Computed values

tetragonal BaFe2As2 (I4/mmm) by r2SCAN+rVV10 (remark: doubtful) -> average DOS within approximately ±0.2 eV of the Fermi level 0.615 states/eV per atom
VReS2Te2 (P-6m2), on the lattice of MoReS2Te2 by r2SCAN+D3(BJ) -> average DOS within approximately ±0.2 eV of the Fermi level 0.346 states/eV per atom, spin polarisation in the vicinity of the Fermi level -17.12 %, maximum site-projected spin moment 1.041 μ_B
Ni2GeSi (Pmn21), in the unit cell of Pd2GeSi by RPBE -> average DOS within approximately ±0.2 eV of the Fermi level 0.454 states/eV per atom
Ta2Nb3C5 (P-6m2) by optB86b-vdW -> average DOS within approximately ±0.2 eV of the Fermi level 0.800 states/eV per atom
AlCu (P-6m2), +2% [1-100] uniaxial strain by DFT-r2SCAN -> average DOS within approximately ±0.2 eV of the Fermi level 0.224 states/eV per atom, average Fermi velocity 8.763 10⁵ m/s
HfTi3Si3Ge (Pm), biaxially strained by +2.4% in the (010) plane by rSCAN -> average DOS within approximately ±0.2 eV of the Fermi level 0.301 states/eV per atom, strain energy 14.24 meV atom⁻¹, avg. in-plane stress (+ = tension) 6.035 GPa
Sn5C3Ge2 (I-4m2), at 3 gigapascals by DFT (LDA) -> average DOS within approximately ±0.2 eV of the Fermi level 0.101 states/eV per atom
RuPtPdNi (Pmmm) by vdW-DF-cx -> average DOS within approximately ±0.2 eV of the Fermi level 1.534 states/eV per atom, average Fermi velocity 2.990 10⁵ m/s
zinc-blende manganese mononitride, +2% biaxial strain parallel to (110), zero out-of-plane strain by DFT-PBE (remark: doubtful) -> average DOS within approximately ±0.2 eV of the Fermi level 0.596 states/eV per atom
PbGe (F-43m) by PBEsol+SOC -> average DOS within approximately ±0.2 eV of the Fermi level 0.175 states/eV per atom, average Fermi velocity 8.041 10⁵ m/s
PdNiGe2 (P21/m), -2.25% [010] uniaxial strain, lateral dimensions fixed by DFT-PBEsol -> average DOS within approximately ±0.2 eV of the Fermi level 0.346 states/eV per atom, axial stress under uniaxial loading (tensile positive) -4.458 GPa
Pt (Fm-3m) by DFT-PBE -> average DOS within approximately ±0.2 eV of the Fermi level 1.778 states/eV per atom, average Fermi velocity 4.299 10⁵ m/s
Ru2NiCo (R-3m) by DFT (LDA) -> average DOS within approximately ±0.2 eV of the Fermi level 1.343 states/eV per atom, average Fermi velocity 3.367 10⁵ m/s, spin polarisation in the vicinity of the Fermi level 2.33 %, maximum site-projected spin moment 0.728 μ_B
Sb2RuAlO6 (C2/m), at 12 gigapascals by DFT (LDA) -> average DOS within approximately ±0.2 eV of the Fermi level 0.368 states/eV per atom
MgGePBi (R3m), +0.8% uniaxial strain along [1-100] by PBE+D3(BJ) (remark: doubtful) -> average DOS within approximately ±0.2 eV of the Fermi level 0.374 states/eV per atom
MnFeNi2 (Pmmm), +1.2% shear strain between [010] and [001] by DFT-PBEsol (remark: not the ground state) -> average DOS within approximately ±0.2 eV of the Fermi level 1.258 states/eV per atom, average Fermi velocity 2.233 10⁵ m/s, spin polarisation in the vicinity of the Fermi level 39.05 %, maximum site-projected spin moment 2.279 μ_B, strain energy 0.713 meV atom⁻¹, shear stress σs 1.795 GPa
BiNb2SbS4 (P-3m1) by DFT-r2SCAN -> average DOS within approximately ±0.2 eV of the Fermi level 0.197 states/eV per atom
WRu2Al (Fm-3m), on the lattice of NbRu2Al by r2SCAN+SOC -> average DOS within approximately ±0.2 eV of the Fermi level 1.060 states/eV per atom, average Fermi velocity 2.062 10⁵ m/s
In4PAsSb2 (Cm) by DFT-PBEsol (remark: doubtful) -> average DOS within approximately ±0.2 eV of the Fermi level 0.038 states/eV per atom
Fe3Ni2 (P4/mmm) by vdW-DF-cx -> average DOS within approximately ±0.2 eV of the Fermi level 0.693 states/eV per atom, spin polarisation in the vicinity of the Fermi level -11.77 %, maximum site-projected spin moment 2.502 μ_B [measured: Fe0.6Ni0.4 (alloy, Fm-3m): ordered moment 2.44 μB (polycrystal, for Fe, 298 K, disordered, neutron scattering)]
VFe2Al (Fm-3m), -4.5% [001] uniaxial strain, lateral dimensions fixed by WC (remark: doubtful) -> average DOS within approximately ±0.2 eV of the Fermi level 0.099 states/eV per atom
HfWC2 (R-3m) by PW91 -> average DOS within approximately ±0.2 eV of the Fermi level 0.284 states/eV per atom, average Fermi velocity 6.008 10⁵ m/s
Zn4P2S (P4/mmm), in the unit cell of Zn4As2S by WC (remark: doubtful) -> average DOS within approximately ±0.2 eV of the Fermi level 0.332 states/eV per atom
KAg2BN2 (I4/mmm) by DFT (LDA) (remark: doubtful) -> average DOS within approximately ±0.2 eV of the Fermi level 0.062 states/eV per atom
PbVS3 (Pm-3m) by DFT-r2SCAN -> average DOS within approximately ±0.2 eV of the Fermi level 0.592 states/eV per atom
NbMo2Se4 (C2/m), +1% [001] uniaxial strain by DFT-PBE -> average DOS within approximately ±0.2 eV of the Fermi level 0.607 states/eV per atom, strain energy 0.611 meV atom⁻¹, axial stress under uniaxial loading (tensile positive) 1.154 GPa
Sn4ZnSe5 (I4/mmm) by DFT-PBEsol -> average DOS within approximately ±0.2 eV of the Fermi level 0.105 states/eV per atom
NbCoCu (Imma) by DFT-r2SCAN (remark: doubtful: the cells may be in different spin or electronic states, so their differences needn't come from the stated change) -> average DOS within approximately ±0.2 eV of the Fermi level 0.929 states/eV per atom
SeMoO6 (P4/mmm), at 2.5 gigapascals by PBE+U -> average DOS within approximately ±0.2 eV of the Fermi level 0.478 states/eV per atom
HfNbTi2Si4 (Pmmm), at 2.5 GPa by WC -> average DOS within approximately ±0.2 eV of the Fermi level 0.570 states/eV per atom
RuCoNiSi6 (P3m1), biaxially strained by +1.5% in the (0001) plane by DFT-PBE -> average DOS within approximately ±0.2 eV of the Fermi level 0.383 states/eV per atom, avg. in-plane stress (+ = tension) 3.473 GPa
CdSiSb2 (P4/mmm), in the unit cell of CuSiSb2 by rev-vdW-DF2 -> average DOS within approximately ±0.2 eV of the Fermi level 0.464 states/eV per atom